DFT results

Zr4N3 [C2/m], compare: mixture by PBEsol → volume V from the PBE functional revised for solids (PBEsol) 13.54 Å^3/atom, E_f (PBEsol) -1.718 eV atom⁻¹
Fe2Ni5Al [I4/mmm] by r2SCAN → mean atomic volume 11 Å^3/atom
Ti2GeO6 [Ibam] by r²SCAN+U → mean atomic volume 17 Å^3/atom
MoTi4C5 [I4/m] by r2SCAN → mean atomic volume 10 Å^3/atom
MoW [Fd-3m] by PBEsol+DMFT at 600 K with a fixed double counting → DMFT magnetic-ion character of the band-edge states (lesser of the two edge values, 0 if there is no gap or a broad band defines it) 0.00 %
Fe3MnO5 [Cmcm], double counting: fixed, bands: pbesol, kelvin: 600 by PBEsol+DMFT at 600 K with a fixed double counting, paramagnetic → gap in the paramagnetic DMFT spectral function 0.0 eV, max. long-lived local moment m_z (DMFT, PM phase) 4.78 μ_B, largest unscreened (instantaneous) local moment along one axis within DMFT 4.80 μ_B
NaAsF6 [Fm-3m], (100) surface by r2SCAN → E_surf 0.1 J/m^2
CoHfGe [Pnma] by r2SCAN → shear elastic modulus 78 GPa, modulus of elasticity 202 GPa
Rb2Te2 [P-62m] by diffusion Monte Carlo on cohesion (with LDA's fixed nodes) → cohesive energy E_coh from diffusion quantum Monte Carlo 2.64 eV atom⁻¹
CoNb4Si [P4/mcc] by r2SCAN → shear elastic modulus 109 GPa, modulus of elasticity 276 GPa
YSb3S6 [P21/m] by r²SCAN+rVV10 → formation enthalpy -0.8 eV atom⁻¹
BiYTe3 [R3m] by HSE06 → computed band gap E_g 1.4 eV
D022 Ni3Ta [I4/mmm] by r2SCAN → shear elastic modulus 104 GPa, modulus of elasticity 274 GPa
Pt2CaSi(11-21) slab [P6222] by r2SCAN → E_surf 1.3 J/m^2
Zr3Ba4O10 [I4/mmm] by r2SCAN → mean atomic volume 16 Å^3/atom
thallous sulfide [P-3m1] by r2SCAN → ρ_calc 7.64 g/cm3, cohesive energy 2.80 eV atom⁻¹, DOS(E_F) 0.016 per eV per atom [measured: Tl2S (R-3): density = 8.39 g/cm³ (298 K), cohesive energy = 2.52 eV per atom (heats of formation)]